Compound & Space group & System & Method & Remark & Calculated VBM–CBM gap [eV] \\
\hline
Co$_2$Ni$_3$V & Cm & - & DFT (r2SCAN) & doubtful & 0.00 \\
Mo$_3$S$_5$Te & Cm & isolated sheet, 2-layer slab & HISS & - & 1.35 \\
V3Cu & Cmmm & - & HISS & - & 0.00 \\
(010)-oriented Pb$_3$SSe$_2$ surface & C2/c & film 6.4 angstroms in thickness & hybrid DFT (HSE06) & - & 0.00 \\
Ta3Al2C & P4132 & (001) surface, 7.0 Å film & HISS & - & 0.00 \\
Cu$_2$FrRbTe$_2$ & Cm & - & DFT (PBEsol) & - & 0.35 \\
MgAg3ZnGa & P21/m & (100) surface, 14.8 Å film & hybrid DFT (HSE06) & - & 0.00 \\
Pt$_4$S$_3$Se & Pm$\bar{3}$m & - & hybrid DFT (HSE06) & - & 0.00 \\